Formula  Symmetry  System  Theory  D(E) averaged from about 0.4 eV below to about 0.4 eV above E_F [states/eV per atom]
Au1 Ba1 Sb1 Se3  P2₁/m  cadmium atom occupying an antimony lattice site, 1 in 4  r2SCAN+SOC  0.098
Pd₈Ge (palladium germanide)  I4/mmm  -  PBEsol  1.057
Zr2InC  R-3m  Sn substituting for In, 1 in 7  HISS  0.203
intermetallic Sr₂RuGa₆  P3̄  -  HISS  0.307
La₆RhSb₂ (lanthanum rhodium antimonide)  P31m  neutral vacant antimony site, 27-atom cell  r2SCAN  1.177
intermetallic Zr₂VCo₃  R3̄m  -  MVS  0.989
intermetallic LaGa₆Al  P4/mmm  neutral hydrogen interstitial, 32-atom cell  HISS  0.271
intermetallic La₃IrIn₃Sn₂  P6̄2m  yttrium atom occupying a lanthanum lattice site, 11.1% Y  HSE03  0.288